{"compound": "AgCu₄", "space_group": "P4₂/m", "method": "GGA-PBEsol", "theoretical density [g/cc]": 9.642, "nearest-neighbor distance averaged over all atoms [Å]": 2.528, "unit-cell parameter a [Å]": 5.794, "c-axis lattice parameter [Å]": 7.430, "mean distance d_avg of the 12 nearest atoms from the Ag site [Å]": 2.626}